formula	space group	theory	shear modulus (Hill average) [GPa]	Young's modulus (Hill average) [GPa]	Poisson's ratio (Hill average)	longitudinal speed of sound in a polycrystal [km/s]	transverse speed of sound in a polycrystal [km/s]
HfMg4Ge3O12	P-1, no. 2	DFT (PBEsol)	108.6	274.2	0.262	7.609	4.319